With PBE0-D3(BJ)//ωB97X-D3(BJ), we obtain for the gas-phase dissociative ionization e⁻ + FeCp(CO) → FeCp⁺ + CO + 2 e⁻ (remark: not checked against measurements) a thermodynamic threshold (T = 0 K) of 8.43 eV.
With ωB97X-D3(BJ), we obtain for gaseous RuClBr3⁺ (doublet, cation of: tribromochlororuthenium) a q_Hirshfeld(Ru) of 0.53 e, a q_Hirshfeld(Cl) of 0.05 e, a Hirshfeld atomic charge of each Br of 0.14 e, a net Hirshfeld spin population at the Ru site of 0.59, a net Hirshfeld spin population at the Cl site of 0.09 and an unpaired spin population on each bromine from Hirshfeld analysis of 0.11.
With DFT-r2SCAN, we obtain for an In atom (bonded to 6 O; 2.52 Å from the defect) at interstitial H (charge -1; as a hydroxyl; nearest metals Zn at 2.2 Å, Zn at 2.3 Å, In at 2.5 Å, In at 2.6 Å and In at 2.7 Å) in amorphous InGaZnO₄ generated with a cooling rate of 270 K/ps (remark: not checked against measurements; a learned potential made the glass; metals trap two of the electrons, and in HSE06 such forms are almost never as stable as charge +1; includes a lasting rearrangement of the glass; without the cell's charged background, about 0.2 eV higher per unit of positive charge; with the core hole its sign may differ) an In 1s BE shift (initial state only) vs. mean In BE of the defect-free film of 0.34 eV and an In 1s BE shift (initial state only, same atom, defective minus pristine) of 0.42 eV.
Calculations on HfCl4 adsorbed on a full inhibitor layer of 3-hexyne (bound by hexyne → C6H9* + H*; 2.6 per nm²), less one molecule per cell, on bare C54-phase TiSi₂(001) (surface cell area 1.57 nm²) with transition-state theory on r2SCAN+rVV10 (remark: not checked against measurements; the slab has a lower form; with estimated vibrations) yield an Arrhenius Ea for molecular desorption at 250 °C of 3.22 eV, a log10(ν_des / s⁻¹) for desorption of the intact molecule at 250 °C of 17.6, a decadic logarithm of the molecular desorption rate constant in s⁻¹ at 150 °C of -20.8, a decadic logarithm of the molecular desorption rate constant in s⁻¹ at 250 °C of -13.4 and a decadic logarithm of the molecular desorption rate constant in s⁻¹ at 350 °C of -8.4.
With transition-state theory on ωB97M-V//r2SCAN+rVV10 with a CCSD(T) cluster correction, we obtain for the reaction GeH2(g) + Cl* → GeH2Cl* (insertion in a surface bond) at a surface Ge atom next to Si on Cl-terminated Si(001)-(2×1) (2.36 nm² supercell) (remark: not checked against measurements; a barrierless path may exist) a log10 of the gas-surface reaction rate in s⁻¹ per free site at a reactant gas pressure of 1 Torr and 400 °C of 2.8, a log10 of the gas-surface reaction rate in s⁻¹ per free site at a reactant gas pressure of 1 Torr and 600 °C of 2.6, a log10 of the gas-surface reaction rate in s⁻¹ per free site at a reactant gas pressure of 1 Torr and 800 °C of 2.5, a log10 of the gas-surface reaction rate in s⁻¹ per free site at a reactant gas pressure of 1 Torr and 1000 °C of 2.5, a log10 of the surface reaction rate constant in s⁻¹, starting from the adsorbed state, at 400 °C of 11.2 and a log10 of the surface reaction rate constant in s⁻¹, starting from the adsorbed state, at 600 °C of 11.5.
With RPBE on rev-vdW-DF2 geometries, we obtain for one Zr atom on suspended single-layer 1H-TaS₂ containing one Ta vacancy (remark: the same calculation in r2SCAN+rVV10 missed its lab check) an E_ads at the most favorable site, referenced to the isolated atom, positive for binding of 11.59 eV, an energy at the penetration transition state, referenced to the free atom of -8.15 eV, an energy at the global minimum site vs. adatom on the pristine sheet of -5.04 eV and an energy difference between the penetration transition state and an adatom on the pristine sheet, positive if the transition state is higher of -1.60 eV.
With r2SCAN + transition-state theory with r2SCAN vibrations, we obtain for V(Sc) in orthorhombic ScSi [Cmcm, orthorhombic] (remark: this method missed its lab check on diffusion in compounds) a log₁₀ of the defect's own diffusivity parallel to c (cm²/s, not multiplied by defect concentration) at 300 °C of -21.1.
Calculations on AlH2(iPr-amd) adsorbed on Al/Ni-terminated NiAl(110) (iPr-amd: N,N'-diisopropylacetamidinate) with rev-vdW-DF2 yield a longest C-N bond length in the adsorbate of 1.46 Å and an Al–H bond length in the adsorbate of 1.89 Å.
With transition-state theory with Eckart tunneling on ωB97M-V//ωB97X-D3(BJ), we obtain for the gas-phase reaction Hf(CH3O)(MeCp)2(CH3) + Si(NH2)4 → Hf(NHSi(NH2)3)(MeCp)2(CH3) + CH3OH (second reactant: a molecular model of an amino group; surface modeled: silicon nitride) (remark: not checked against measurements) a log10 of the fraction of collisions leading to reaction at 100 °C (high-pressure limit) of -15.6, a log10 of the fraction of collisions leading to reaction at 200 °C (high-pressure limit) of -13.9, a log10 of the fraction of collisions leading to reaction at 300 °C (high-pressure limit) of -12.7 and a log10 of the fraction of collisions leading to reaction at 400 °C (high-pressure limit) of -11.9.
Calculations on SiHCl adsorbate on the silicon-terminated (112) face of tetragonal-phase WSi₂ with rev-vdW-DF2 yield a shortest Si-Si bond length at the adsorbate/surface interface of 2.28 Å, a d_min(Si–W), adsorbate Si to surface W of 2.57 Å, a Si–H bond length in the adsorbate of 1.50 Å and a Si–Cl bond length in the adsorbate of 2.10 Å.
Calculations on the reaction CO* → C* + O* on Si-terminated MnP-type RhSi(011) (axes b < a < c) with harmonic transition-state theory on optB88-vdW//rev-vdW-DF2 (remark: the same calculation in rev-vdW-DF2 missed its lab check on barriers; a much lower path may exist) yield a log10 k_fwd (s⁻¹) at 200 °C of -13.0, a log10 k_fwd (s⁻¹) at 300 °C of -8.6, a log10 k_fwd (s⁻¹) at 400 °C of -5.5, a 300 °C reverse rate constant per site at unit coverages, log10(k/s⁻¹) of 4.8 and a log10 of the reaction probability per gas-surface collision at 300 °C of -14.3.
Calculations on an adlayer of CH₃CH(CH₃)O on Al-terminated γ-TiAl(110) (supercell area of 1.37 nm²) with RPBE//rev-vdW-DF2 (remark: not checked against measurements; the surface itself rearranges; may be far too high, as forms that rebuild the surface were set aside) yield an integral formation energy per adsorbate at 7.3 nm⁻² coverage, vs. CH₄(g), H₂O(g) and H₂(g) of 3.50 eV.
With r2SCAN-D4/SMD//B3LYP-D4, we obtain for the aqueous cleavage of the Si-Si bond of SiH2(OH)-SiH2BH3⁻ (a cluster model of boron-doped silicon) by F⁻ (explicit solvation by 3 further H2O, 1 mol dm⁻³ etchant, by an associative mechanism) (remark: this method missed its lab check; continuum solvation is poor at so high a charge) a Gibbs free energy barrier at 25 °C (largest rise from the reactants or any preceding minimum) of 115.2 kJ mol⁻¹ and a log₁₀(k_TST/s⁻¹) per bond (25 °C, [etchant] = 1 M) of -7.4.
With PBEsol at r2SCAN's lattice, we obtain for C(N)-C(Si) in beta-Si₃N₄ (charge +2, C1 but nearly Cs symmetry, local vibrational mode: the 2nd highest of 3) a mode frequency (harmonic) of 1304 1/cm.
With DFT-HSE06, we obtain for interstitial O next to interstitial O in monoclinic HfO2 [P21/c] (charge -1, spin 1/2, about C1 symmetry, nucleus: O with 2 O at 2.01 to 2.27 Å and 3 Hf at 2.09 to 2.36 Å, part of the defect and with the most spin) (remark: this charge is never the stable one) a ¹⁷O hyperfine coupling (Axx + Ayy + Azz)/3 of -57.8 MHz, a ¹⁷O dipolar hyperfine coupling T (A∥ = a_iso + 2T) of -93.3 MHz, a nuclear quadrupole coupling constant of ¹⁷O of -8.07 MHz, a quadrupolar asymmetry parameter ηQ of 0.27, a N↑ − N↓ in the atom's Voronoi cell of 0.566 electrons and a net s-electron spin within the atom's projector augmented-wave sphere of 0.011 electrons.
Calculations on one Pt atom on free-standing pristine monolayer 1H-MoS2 (where it lands, in a periodic sheet of 81 atoms) with HSE06+rVV10 on r2SCAN+rVV10 geometries yield an energy of the highest occupied state referenced to the atom-side vacuum level of -6.16 eV and a LUMO level, with the atom-side vacuum level as zero of -4.13 eV.